Computed values

the gas-phase ligand exchange CrO2Cl2 + Si2H6 → CrH(O)2Cl + SiH3SiH2Cl by ωB97X-D3(BJ) (remark: a species has a lower, rearranged form) => Cr-H distance (new bond in the first product) 1.55 Å, Cr-H Mayer bond order (new bond in the first product) 0.83, Hirshfeld charge on the Cr in the first product 0.69 e
gas-phase reaction SeH(iPr) → SeH + iPr by ωB97M-V//PBE0-D3(BJ) => bond dissociation enthalpy at 298 K 249.8 kJ/mol, Gibbs energy of reaction at 298 K and 1 bar 202 kJ/mol, Gibbs energy of reaction at 500 K and 1 bar 171 kJ/mol, Gibbs energy of reaction at 700 K and 1 bar 139 kJ/mol
polar orthorhombic HfO2 (space group 29) with cation-site Mg at 3.12% and compensating O vacancies on 1.56% of the O sublattice, coherently strained (111) film, +3% biaxial, disorder represented by one Hf31MgO63 quasirandom cell, single ferroelectric domain, 1-axis long, 3-axis parallel to the fluorite-referenced polarization by r2SCAN+rVV10 (remark: not checked against measurements) => piezoelectric constant e31 -3.04 C/m², piezoelectric constant e32 -1.90 C/m², piezoelectric constant e15 -0.46 C/m², piezoelectric constant e24 0.72 C/m²
wurtzite ZnO with Mg on 16.7% of the cation sites, (0001) film at -2% biaxial strain, one quasi-random Zn40Mg8O48 cell, uniform polarization reversal through the layered hexagonal structure by r²SCAN (remark: the same calculation in r2SCAN+rVV10 missed its lab check; real films switch at far lower fields) => intrinsic coercive field from the path's steepest slope (forward) 39.0 MV/cm, intrinsic coercive field from the path's steepest slope (backward) 38.8 MV/cm
diamond cubic Si (Fd-3m), vacancy of Si next to interstitial F, charge -1, Cs symmetry by HSE06 at r2SCAN's lattice (remark: the ground state's spin is unsure) => bond length F-Si (at the defect, 64-site cell, one k-point) 1.621 Å
gaseous Li(O2CH), name: (formato)lithium by ωB97X-D3(BJ) => zero-point energy 0.659 eV, lowest harmonic wavenumber 246 cm-1, highest harmonic wavenumber 3014 cm-1
V_O in a-In-Ga-Zn-O (In:Ga:Zn = 3:1:2), model 5 (168 atoms/cell) by r2SCAN + transition-state theory (remark: a learned potential made the glass; not checked against measurements) => log10 of the defect's diffusivity in cm²/s (charge +2, at 100 °C) -15.3, log10 of the defect's diffusivity in cm²/s (charge +2, at 200 °C) -12.3, log10 of the defect's diffusivity in cm²/s (charge +2, at 300 °C) -10.5, log10 of the defect's diffusivity in cm²/s (charge +2, at 400 °C) -9.2
hexagonal gallium mononitride, Al dopant on a Ga site neighboring the Ga vacancy, charge -1, spin 1, about C1 symmetry, nucleus: N with 3 Ga at 1.86 to 1.87 Å, 3.47 Å from the atom with the most spin by HSE06 => principal ¹⁴N hyperfine value (smallest in size) 2.27 MHz, principal ¹⁴N hyperfine value (middle in size) 2.52 MHz, principal ¹⁴N hyperfine value (largest in size) 7.79 MHz, core-polarization part of the isotropic ¹⁴N hyperfine coupling -1.85 MHz
zincite (zinc monoxide), F dopant on an O site neighboring a N dopant on an O site, charge +1, spin 1/2, about Cs symmetry, nucleus: Zn with 3 O at 1.95 to 1.97 Å and 1 N at 2.03 Å, 2.03 Å from the atom with the most spin, mean of 2 alike by r2SCAN on HSE06 geometries (remark: the isotropic part lacks core polarization) => isotropic ⁶⁷Zn hyperfine coupling a -10.0 MHz, axial ⁶⁷Zn hyperfine coupling b (A∥ = a + 2b) 8.15 MHz
Rh(211) with adsorbed Si2 by RPBE//rev-vdW-DF2 (remark: the same calculation in rev-vdW-DF2 missed its lab check; an adsorbate's atoms are at most weakly bonded to each other) => formation energy (against SiH4(g) and H2(g)) -3.88 eV
gaseous SnCl3(OtBu), name: (tert-butoxo)trichlorotin by ωB97M-V//ωB97X-D3(BJ) => change in the anion's energy on relaxing from the neutral's geometry -1.30 eV
In-Ga-Zn oxide (amorphous, 2:1:1 metal atomic ratio), Ga atom (bonded to 4 O at 1.81 to 1.91 Å), defect-free, melt-quenched sample 2 by LAK on r2SCAN geometries (remark: such values missed their lab check; a learned potential made the glass) => quadrupole coupling C_Q of ⁷¹Ga -22.9 MHz
hydroxylated m-ZrO2(-111), bridging OH coverage 4.5 nm⁻², tetrakis(dimethylamido)hafnium adsorbed, surface cell area 1.33 nm², p = 10 Pa by transition-state theory on HSE06-D3(BJ)//r2SCAN+rVV10 (remark: not checked against measurements; includes a rearrangement of the surface) => log10 of the equilibrium fractional coverage by the intact molecule, ignoring reactions (250 °C) 0.0
low-density amorphous SiO2, one HF molecule, min.-energy site, 1 cell, d(center–nearest atom) = 2.54 Å in pristine glass, min. contact d(H···O) = 1.64 Å by r2SCAN+rVV10 (remark: not checked against measurements; the glass is a bond-switching model) => solution energy (from the free gas, negative if bound) -0.54 eV, zero-point correction to the solution energy 0.08 eV
ScAl (Pm-3m), antisite Sc on the Al sublattice by RPBE (remark: it's magnetic in only some functionals) => local magnetic moment of the Sc defect atom along the cell's 0.00 μB
gaseous (CF3)2CO, name: hexafluoroacetone by CCSD(T)//ωB97X-D3(BJ) => vertical ionization energy 12.06 eV, adiabatic ionization energy 11.41 eV, adiabatic electron affinity 1.29 eV
gas-phase reaction BCl3(PMe3) → BCl3 + PMe3 by r2SCAN-D4//PBE0-D3(BJ) (remark: this method missed its lab check) => bond dissociation enthalpy at 298 K 126.5 kJ/mol
CH3NH2 on Si-terminated CoSi2(111) by detailed balance with unit sticking on rev-vdW-DF2 (remark: this method missed its lab check on binding energies) => log10 of the desorption rate constant in s⁻¹ (200 °C) 5.2, log10 of the desorption rate constant in s⁻¹ (300 °C) 7.1, log10 of the desorption rate constant in s⁻¹ (400 °C) 8.4
Mo in place of one Ni atom 0.5 Å below the Ni/Si-terminated NiSi(111) surface, axes b < a < c by rev-vdW-DF2 (remark: this method missed its lab check on pure metals) => substitution energy (Mo taken from solid Mo, Ni returned to ferromagnetic solid Ni) 1.66 eV, segregation energy (from the like site 4.0 Å deep, negative if this site is favored) 0.24 eV
electron-impact fragmentation of CF2BrI gas into the cation CF2I⁺ and the atomic anion Br⁻ by ωB97M-V//ωB97X-D3(BJ) (remark: not checked against measurements) => thermochemical threshold energy at 0 K 7.45 eV
Al(CH3)Cl2 adsorbed on the Al/Rh termination of RhAl(110) by detailed balance with unit sticking on RPBE//rev-vdW-DF2 (remark: the same calculation in rev-vdW-DF2 missed its lab check on binding energies; some starts fell apart, so it may be short-lived) => log10 of the desorption rate constant in s⁻¹ (200 °C) 9.4, log10 of the desorption rate constant in s⁻¹ (300 °C) 10.7, log10 of the desorption rate constant in s⁻¹ (400 °C) 11.5
Cu (111), bare, reaction Hf(NMe2)4 → C8H23HfN4* + H* (by C-H scission; Hf(NMe2)4 = tetrakis(dimethylamido)hafnium) at a full inhibitor layer of pyridine (bound by pyridine → C5H4N* + ½ H2; 4.7 per nm²), surface cell area 1.48 nm², p = 10 Pa by transition-state theory on r2SCAN+rVV10 (remark: not checked against measurements; a product has no bond to the surface, and might desorb; the inhibitors move aside, over an unknown barrier; with estimated vibrations) => log10 of the reverse rate constant in s⁻¹ (250 °C) 7.5
the reaction Ru(CH2C(CH)CH2)* → Ru* + CH2C(CH)CH2* on Ru(0001) by harmonic transition-state theory on rev-vdW-DF2 (remark: this method missed its lab check on barriers) => log10 of the forward rate constant in s⁻¹ (200 °C) 5.8, log10 of the forward rate constant in s⁻¹ (300 °C) 7.1, log10 of the forward rate constant in s⁻¹ (400 °C) 8.0, log10 of the backward rate constant in s⁻¹ (300 °C, per site at unit coverages) 8.9
solid Au(C11H20N2)(Me) (C11H20N2 has SMILES CC(C)(C)n1[c-][n+](C(C)(C)C)cc1), molecular solid crystallizing in P21/c, primitive cell containing 8 formula units by rev-vdW-DF2 => mean Au-C bond length 2.069 Å, shortest intermolecular H-H contact 2.05 Å, shortest intermolecular C-H contact 2.72 Å, shortest intermolecular C-C contact 3.42 Å, shortest intermolecular Au-C contact 3.85 Å
Ta in place of one Cu atom 1.0 Å below the Al-terminated θ-CuAl2(001) surface by RPBE on rescaled rev-vdW-DF2 geometries (remark: the same calculation in rev-vdW-DF2 missed its lab check on pure metals; reference state: a whole plane shifted sideways, so it may depend on the slab's size) => segregation energy (from the like site 3.5 Å deep, negative if this site is favored) -0.67 eV
In-Ga-Zn oxide (amorphous, 3:2:1 metal atomic ratio), O atom (neighbours In at 2.10 Å (which has 5 O), In at 2.12 Å (5 O), In at 2.24 Å (6 O), In at 2.49 Å (5 O); 2.94 Å from the defect) at an O vacancy (charge +1; the missing O was bonded to 3 In; nearest metals In at 2.1 Å, In at 2.4 Å, In at 3.2 Å, In at 3.3 Å and Ga at 3.5 Å) by r²SCAN (remark: a learned potential made the glass; it may ionize in a larger cell; this form is never the stable one in HSE06) => net s spin on the atom (in its PAW sphere) 0.009 electrons, net p spin on the atom (in its PAW sphere) 0.020 electrons
a-InGaZnO4 (cooling rate 3 K/ps), O atom (bonded to 1 In, 1 Ga and 1 Zn at 1.82 to 2.05 Å), defect-free, melt-quenched sample 7 by HSE06 on r2SCAN geometries (remark: such values missed their lab check; a learned potential made the glass) => quadrupole coupling C_Q of ¹⁷O 4.99 MHz
gas-phase ligand-exchange reaction SiCl4 + AlI3 → SiCl3I + AlClI2 by r2SCAN-D4//ωB97X-D3(BJ) (remark: not checked against measurements) => activation enthalpy at 298 K (from separated reactants, singlet path) 73.8 kJ/mol
neutral hydrolysis of the Si–H bond of SiGe in aqueous media (cluster model: Si(GeH3)F2–H), extra explicit H2O: 3, medium: pure water, mechanism: associative by LC-ωPBE-D3(BJ)/SMD//B3LYP-D4 (remark: this method missed its lab check) => Gibbs energy of the reactant complex relative to the separated reactants (25 °C) 21.4 kJ/mol, Gibbs energy of the first transition state relative to the separated reactants (Si-O forms and 2 H transfers, 25 °C) 45.3 kJ/mol, Gibbs energy of the intermediate relative to the separated reactants (adduct, 25 °C) 25.3 kJ/mol, Gibbs energy of the second transition state relative to the separated reactants (Si-H breaks and H transfer, 25 °C) 66.9 kJ/mol, Gibbs energy of the product complex relative to the separated reactants (25 °C) -80.6 kJ/mol
aqueous half-reaction [CeF(H2O)7]³⁺ + e⁻ ⇌ [CeF(H2O)7]²⁺ by ωB97M-V/SMD//B3LYP-D4 with no outer waters and a literature proton hydration energy (remark: this method missed its lab check; the method's mean absolute error on like measurements is 0.49 V) => standard reduction potential vs SHE 2.32 V
otherwise hydrogen-terminated Si(001) 2x1 surface, reaction SiH3CH3(g) → SiH3* + CH3* (dissociative adsorption) at the two atoms of one dimer (bare Ge and bare Ge), lateral cell area of 2.36 nm² by r2SCAN+rVV10 => zero-point correction to the activation barrier (from the adsorbed state) -0.01 eV, zero-point correction to the transition-state energy (relative to the separated reactants) 0.02 eV, zero-point correction to the adsorption energy before reaction 0.03 eV, zero-point correction to the reaction energy (from the separated reactants to the product) 0.03 eV
O-vacancy defect near the interface of an amorphous SiO2 film on amorphous InGaZnO4 (model #2), 1.7 angstroms inside the SiO2 (amorphous) from interface 1 by HSE06 (remark: one site in one model; a metastable level; a nearby site is lower; a lower state of another sort isn't counted; includes a wider rearrangement of the stack; this method missed its lab check) => transition level above valence band of amorphous InGaZnO4 (+2/+1) 2.61 eV, transition level above valence band of amorphous InGaZnO4 (+1/0) 1.84 eV